Formula, Space group, Case, Theory, Volume per atom [A^3/atom]
Zr₂SeTe₃, P3m1, uniaxial [11̄00] strain of -2.4%, rVV10, 30.0
Hg₂Zn₂S₃Se, P3m1, -, GGA-PBEsol, 23.1